## gas-phase dissociation As(OMe) → As + OCH3
r2SCAN-D4//ωB97X-D3(BJ) results
remark: not checked against measurements
energy required to break the bond at T = 0 K: 2.65 eV

## gas-phase dissociation InH3(SMe2) → InH2(SMe2) + H
r2SCAN-D4//ωB97X-D3(BJ) results
remark: not checked against measurements
energy required to break the bond at T = 0 K: 3.01 eV

## reaction BeBr₂(g) → BeBr(g) + Br(g)
B2GP-PLYP-D3(BJ)//ωB97X-D3(BJ) results
remark: not checked against measurements
energy required to break the bond at T = 0 K: 4.72 eV

## reaction HfF₄(C₂H₄)(g) → HfF₃(C₂H₄)(g) + F(g)
PBE0-D3(BJ)//ωB97X-D3(BJ) results
remark: not checked against measurements
energy required to break the bond at T = 0 K: 5.81 eV

## bond scission in a free BH(CO) molecule to form BH and CO
PBE0-D3(BJ)//ωB97X-D3(BJ) results
remark: not checked against measurements
energy required to break the bond at T = 0 K: 2.60 eV

## reaction SbOCl(g) → SbO(g) + Cl(g)
ωB97M-V//ωB97X-D3(BJ) results
remark: not checked against measurements
energy required to break the bond at T = 0 K: 3.40 eV

## gas-phase dissociation BH2Me → BHMe + H
PBE0-D3(BJ)//ωB97X-D3(BJ) results
remark: not checked against measurements
energy required to break the bond at T = 0 K: 4.25 eV

## the gas-phase dissociation NHEt → C2H5 + NH, parent molecule: ethylaminyl radical
r2SCAN-D4//ωB97X-D3(BJ) results
remark: not checked against measurements
energy required to break the bond at T = 0 K: 3.22 eV

## gas-phase dissociation Sn(tBu)(NMe2) → Sn(NMe2) + tBu
r2SCAN-D4//ωB97X-D3(BJ) results
remark: not checked against measurements
energy required to break the bond at T = 0 K: 1.63 eV

## gas-phase dissociation CuCp(NMe3) → CuCp + NMe3
B2GP-PLYP-D3(BJ)//ωB97X-D3(BJ) results
remark: not checked against measurements
energy required to break the bond at T = 0 K: 1.67 eV

## reaction CrO₂(NH₂)₂(g) → CrO(NH₂)₂(g) + O(g)
ωB97M-V//ωB97X-D3(BJ) results
remark: not checked against measurements; unsure, as CCSD(T) disagrees; the double hybrid and the other functionals disagree; a structure keeps a stray imaginary mode
energy required to break the bond at T = 0 K: 4.26 eV

## gas-phase dissociation SnMeBr → SnMe + Br
B2GP-PLYP-D3(BJ)//ωB97X-D3(BJ) results
remark: not checked against measurements
energy required to break the bond at T = 0 K: 3.47 eV

## reaction BCl₂(NH₃)(g) → BCl(NH₃)(g) + Cl(g)
r2SCAN-D4//ωB97X-D3(BJ) results
remark: not checked against measurements
energy required to break the bond at T = 0 K: 4.65 eV

## the gas-phase dissociation ZrClBr3 → ZrClBr2 + Br
B2GP-PLYP-D3(BJ)//ωB97X-D3(BJ) results
remark: not checked against measurements
energy required to break the bond at T = 0 K: 4.32 eV

## gas-phase dissociation MeC≡CMe → CH3CC + CH3, parent molecule: 2-butyne
PBE0-D3(BJ)//ωB97X-D3(BJ) results
remark: not checked against measurements
energy required to break the bond at T = 0 K: 5.43 eV

## the gas-phase dissociation NiCpH → NiCp + H
ωB97M-V//ωB97X-D3(BJ) results
remark: not checked against measurements
energy required to break the bond at T = 0 K: 2.75 eV

## bond scission in a free Ti(SiH₃)Cl₃ molecule to form TiCl₃ and SiH₃
PBE0-D3(BJ)//ωB97X-D3(BJ) results
remark: not checked against measurements
energy required to break the bond at T = 0 K: 1.62 eV

## bond scission in a free Ge(OAc)₂ molecule to form Ge(OAc) and OAc
ωB97M-V//ωB97X-D3(BJ) results
remark: not checked against measurements
energy required to break the bond at T = 0 K: 4.25 eV

## gas-phase dissociation Hf(tBu)(OMe)3 → Hf(OMe)3 + tBu
r2SCAN-D4//ωB97X-D3(BJ) results
remark: not checked against measurements
energy required to break the bond at T = 0 K: 2.61 eV

## the gas-phase dissociation HfCp(OH)2 → Hf(OH)2 + Cp
PBE0-D3(BJ)//ωB97X-D3(BJ) results
remark: not checked against measurements
energy required to break the bond at T = 0 K: 4.32 eV

## reaction CBr₂(g) → CBr(g) + Br(g)
r2SCAN-D4//ωB97X-D3(BJ) results
remark: not checked against measurements
energy required to break the bond at T = 0 K: 2.78 eV

## reaction SeBr₄(g) → SeBr₃(g) + Br(g)
B2GP-PLYP-D3(BJ)//ωB97X-D3(BJ) results
remark: not checked against measurements
energy required to break the bond at T = 0 K: 1.24 eV

## gas-phase dissociation CH2C≡CH → CHCCH + H, parent molecule: propargyl radical
B2GP-PLYP-D3(BJ)//ωB97X-D3(BJ) results
remark: not checked against measurements; spin-contaminated
energy required to break the bond at T = 0 K: 4.11 eV

## bond scission in a free BCl(OH)₂ molecule to form BCl(OH) and OH
B2GP-PLYP-D3(BJ)//ωB97X-D3(BJ) results
remark: not checked against measurements
energy required to break the bond at T = 0 K: 6.23 eV